At the PET-OMat-S (machine-learned potential) level, NbW4Mo5 (P4/mmm) shows a wavenumber of the lowest-lying optical phonon at the Brillouin zone centre (negative if imaginary) of 56.15 cm⁻¹. According to DFT (PBEsol), SnAuSr2 (#38) has a wavenumber of the lowest-lying optical phonon at the Brillouin zone centre (negative if imaginary) of 47.23 cm⁻¹. At the r2SCAN meta-GGA level, MnCdTe2 (#160) (remark: not the ground state) shows a wavenumber of the lowest-lying optical phonon at the Brillouin zone centre (negative if imaginary) of 33.45 cm⁻¹. At the HSE06 hybrid DFT level, ordered LaPd2Sn1.5Si0.5 (#115) shows a wavenumber of the lowest-lying optical phonon at the Brillouin zone centre (negative if imaginary) of 43.02 cm⁻¹. According to PET-OMAD-S (machine-learned potential), ZnTlSbBr6 (#149) has a wavenumber of the lowest-lying optical phonon at the Brillouin zone centre (negative if imaginary) of 14.75 cm⁻¹. According to DFT (PBEsol), ordered Ta0.5Nb0.5C (#187) (under 20 GPa) has a wavenumber of the lowest-lying optical phonon at the Brillouin zone centre (negative if imaginary) of 180.6 cm⁻¹. According to MACE-MPA-0 (machine-learned potential), Mg2PdFeN (#123) has a wavenumber of the lowest-lying optical phonon at the Brillouin zone centre (negative if imaginary) of 85.11 cm⁻¹. According to SevenNet-0 (machine-learned potential), BAl2Sb2As (#156) has a wavenumber of the lowest-lying optical phonon at the Brillouin zone centre (negative if imaginary) of 25.61 cm⁻¹. At the SOGGA11 level, Np (#129) shows a wavenumber of the lowest-lying optical phonon at the Brillouin zone centre (negative if imaginary) of 84.97 cm⁻¹. According to DFT (PBEsol), Ta3ZrBe8 (#69) has a wavenumber of the lowest-lying optical phonon at the Brillouin zone centre (negative if imaginary) of -32.98 cm⁻¹. At the MACE-MPA-0 (machine-learned potential) level, PuKCO5 (#194) shows a wavenumber of the lowest-lying optical phonon at the Brillouin zone centre (negative if imaginary) of 34.40 cm⁻¹. At the MACE-MPA-0 (machine-learned potential) level, ordered Y3Sc0.5In0.5N4 (#10) shows a wavenumber of the lowest-lying optical phonon at the Brillouin zone centre (negative if imaginary) of 85.53 cm⁻¹. At the SevenNet-0 (machine-learned potential) level, Pd3Sn4 (C2/m) shows a wavenumber of the lowest-lying optical phonon at the Brillouin zone centre (negative if imaginary) of 51.28 cm⁻¹. According to rVV10, C3H6N6O5 (#14) (under 6 GPa) has a wavenumber of the lowest-lying optical phonon at the Brillouin zone centre (negative if imaginary) of -127.2 cm⁻¹. According to PET-OMat-S (machine-learned potential), Fe3Pt2CoMn2 (#38) has a wavenumber of the lowest-lying optical phonon at the Brillouin zone centre (negative if imaginary) of 82.82 cm⁻¹. At the PET-OMat-S (machine-learned potential) level, Zr2PtIr3Si4 (P-4m2) shows a wavenumber of the lowest-lying optical phonon at the Brillouin zone centre (negative if imaginary) of 59.53 cm⁻¹.